First-principles data

Compound  Symmetry  Case  Theory  Remark  Result
IrIn2  I4/mcm  (101) surface, 8.5 Å film  DFT-r2SCAN  -  nearest-neighbor distance averaged over all atoms 2.679 Å; z_max − z_min of the slab's atomic positions 7.290 Å; minimum interatomic distance 2.643 Å
Co4InSe8  F-43m  -  HISS  -  electronic density of states near the Fermi level (within about 0.4 eV) 0.295 states/eV per atom
Mg5ZnO6  P4/mmm  neutral Zn-on-Mg antisite defect (site 1 of 3), 48-atom cell, from the pure elements  DFT-r2SCAN  -  E_f 2.85 eV
InGa4Bi  F-43m  Ga-site Tl, 6.25% Tl  N12  -  electronic density of states near the Fermi level (within about 0.4 eV) 0.437 states/eV per atom
Hf3Pt2S3Se7  P3m1  neutral Pt vacancy (next to 6 S), 45-atom cell  SCAN  -  computed highest occupied to lowest unoccupied eigenvalue gap 0.000 eV
Cu3VS2Te2  Cmm2  Cu-site Ag (site 2 of 2), 1 in 12  DFT-PBEsol  -  energy of substitution 0.41 eV
Cs2AgAuTe2  P-6m2  Cs-site Sr, 1 in 8  optB88-vdW  -  computed highest occupied to lowest unoccupied eigenvalue gap 0.000 eV
Ti2ZrMoSe8  -  neutral Se vacancy (next to 1 Mo and 2 Ti) in a sheet, 24-atom cell  DFT-HSE06  -  electronic density of states near the Fermi level (within about 0.4 eV) 0.092 states/eV per atom; spin polarization near the Fermi level 18.13 %; net magnetic moment of the simulation cell (spin only) 6 μB; largest atomic spin magnetic moment 2.108 μB
FeCo5Pt6  P4/mmm  Co-site Mn (site 2 of 3), 10% Mn  DFT-PBEsol  -  electronic density of states near the Fermi level (within about 0.4 eV) 1.130 states/eV per atom; spin polarization near the Fermi level -42.18 %; net magnetic moment of the simulation cell (spin only) 29.66 μB; largest atomic spin magnetic moment 3.354 μB
tetragonal perovskite potassium metaniobate  -  O-site Se (next to 2 Nb), 1 in 24  r2SCAN+D3(BJ)-ATM  -  energy of substitution 5.52 eV
ScIn2GaAl3N7  Cm  -  DFT-HSE06  doubtful: it includes the strain energy of another functional's geometry  ΔE_mix vs. Cm ScGa3Al3N7 and Cm ScIn3Al3N7 3.671 meV atom⁻¹
Sc2Cu2Sn  P4/mbm  (100) surface, 10.6 Å film  DFT-PBEsol  -  workfunction 3.55 eV